DFT results

monoclinic Mo3 S2 Se1 Te3 in Cm, at 4 GPa / HSE06+D3(BJ) / calculated band gap: 0.89 eV